Calculations on LuClAt₂ (R3m, no. 160) with rev-vdW-DF2 yield a mean electron effective mass of 0.29 electron masses. Calculations on Ga₄PAs₃ (Amm2, no. 38) with PBEsol yield a mean electron effective mass of 0.05 electron masses. When GaP0.25As0.75 (alloy, F-43m) is measured, the electron mass is 0.15 m_e (5.7e+18 carriers per cm³, 300 K, n-type, reflectivity and Faraday rotation). With PBEsol, we obtain for Ca4Sn2S3O5 (Pm) (-1% biaxial strain in the (001) plane) a mean electron effective mass of 0.32 electron masses. With LAK, we obtain for Ta₂O₅ (tantalum oxide) (C2/m, no. 12) ((010) in-plane biaxial strain of -2.25%, no out-of-plane cell relaxation) a mean electron effective mass of 0.74 electron masses. With LDA, we obtain for C₇H₁₃ClN₂O₅ (P2₁/c, no. 14) (under +3.6% shear between [001] and [010]) a mean electron effective mass of 3.74 electron masses. Calculations on AsOF (Cc) (+2% biaxial strain in the (100) plane) with PBEsol+D3 yield a mean electron effective mass of 0.86 electron masses. With PBEsol, we obtain for MnGeO₄ (C2/m, no. 12) (remark: doubtful) a mean electron effective mass of 0.91 electron masses. Calculations on C₃H₆N₈ (P1̄, no. 2) with r²SCAN+D3(BJ) (remark: doubtful) yield a mean electron effective mass of 4.12 electron masses. With PBEsol, we obtain for AgCuZnSiSe4 (I-4) (remark: doubtful: the gap is so narrow that the bands may be inverted) a mean electron effective mass of 0.06 electron masses. Calculations on AgTeO₃ (P2₁/m, no. 11) with EV93 yield a mean electron effective mass of 4.06 electron masses. With r²SCAN+SOC, we obtain for tetragonal scheelite BiVO4 (I41/a) a mean electron effective mass of 1.17 electron masses. Calculations on the Li-V-Rh-Tl compound LiVRhTl (F4̄3m, no. 216) with HSE06 yield a mean electron effective mass of 4.77 electron masses. With HSE06+D3, we obtain for CO₂ (P4₂/mnm, no. 136) a mean electron effective mass of 0.71 electron masses. With r²SCAN+SOC, we obtain for C₈H₈Br₄ (P2₁/c, no. 14) (remark: doubtful) a mean electron effective mass of 2.38 electron masses. Calculations on WAlO₄ (tungsten aluminum oxide) (C2/m, no. 12) ((001) in-plane biaxial strain of +2.4%, no out-of-plane cell relaxation) with GLLB-SC (remark: doubtful) yield a mean electron effective mass of 5.46 electron masses. Calculations on Ba4Si2N4Br2ICl (P1) with r2SCAN yield a mean electron effective mass of 0.47 electron masses. Calculations on PO₂ (Im3̄, no. 204) with LDA (remark: doubtful) yield a mean electron effective mass of 6.51 electron masses. Calculations on CBrN (R3m, no. 160) with LDA yield a mean electron effective mass of 0.95 electron masses. With HSE06, we obtain for MgCs₂SiTeSe₃ (Cm, no. 8) a mean electron effective mass of 0.56 electron masses. With LAK, we obtain for In3ScO6 (R-3) a mean electron effective mass of 0.28 electron masses. Calculations on Ga₂BPAs₂ (Imm2, no. 44) (+2% isotropic strain within the (001) plane) with LDA (remark: doubtful: the gap is so narrow that the bands may be inverted) yield a mean electron effective mass of 0.31 electron masses. Calculations on CdMgSeTe (Pmn2₁, no. 31) with PBEsol yield a mean electron effective mass of 0.12 electron masses. With LDA, we obtain for YAgTe₂ (yttrium silver telluride) (C2/m, no. 12) a mean electron effective mass of 0.67 electron masses. Calculations on n-butane (C₄H₁₀) ((001) in-plane biaxial strain of -3.6%, no out-of-plane cell relaxation) with HSE06+D3 (remark: doubtful: two programs disagree under rVV10) yield a mean electron effective mass of 1.98 electron masses. With LDA, we obtain for ScAl₄N₅ (scandium aluminum nitride) (Immm, no. 71) a mean electron effective mass of 0.50 electron masses. Calculations on orthorhombic tridymite (SiO2) (C2221) (+2% uniaxial strain along [100], other dimensions held) with r2SCAN yield a mean electron effective mass of 0.56 electron masses. Experiment gives SiO2 (amorphous) an electron mass of 0.5 m_e (film, tunnelling effective mass, thermally grown thin oxide, Fowler-Nordheim tunnelling). Calculations on C₁₀H₁₈ (P2₁/c, no. 14) (at 2 GPa) with rVV10 yield a mean electron effective mass of 1.51 electron masses. With TASK, we obtain for CuHgScTe₃ (copper mercury scandium telluride) (Cm, no. 8) (remark: doubtful) a mean electron effective mass of 0.62 electron masses. Calculations on NiCdF6 (R-3) with PBEsol+U yield a mean electron effective mass of 3.86 electron masses. Calculations on InGa₃Al₄N₈ (indium gallium aluminum nitride) (P3m1, no. 156) with EV93 yield a mean electron effective mass of 0.33 electron masses. Calculations on Sr2C3 (Pnnm) with LDA yield a mean electron effective mass of 0.58 electron masses. Calculations on Pb₅GeO₈ (P1̄, no. 2) ((001) in-plane biaxial strain of +2%, no out-of-plane cell relaxation) with vdW-DF-cx yield a mean electron effective mass of 1.44 electron masses.